Calculated properties

At the SevenNet-l3i5 (machine-learned potential) level, RuPtCu₂Al₈ [C2] (-0.5% biaxial strain in the (001) plane) shows an energy relative to the unstrained cell of 0.269 meV/atom and a mean in-plane stress, positive in tension of -0.562 GPa.
According to PET-MAD-S 1.6 (machine-learned potential), Ti2SiGe [C2/m] (+2% biaxial strain in the (001) plane, other dimensions held) has an energy relative to the unstrained cell of 11.23 meV/atom and a mean in-plane stress, positive in tension of 5.651 GPa.
At the PET-MAD-S 1.6 (machine-learned potential) level, Hf₃NbTi₂C₆ [C2/m] (+1% biaxial strain in the (001) plane, other dimensions held) shows an energy relative to the unstrained cell of 4.052 meV/atom and a mean in-plane stress, positive in tension of 5.554 GPa.
At the DFT-PBEsol level, ordered Cd₀.₅Zn₀.₅Te [R3m] (-1.5% biaxial strain in the (0001) plane) shows an energy relative to the unstrained cell of 3.887 meV/atom and a mean in-plane stress, positive in tension of -1.298 GPa.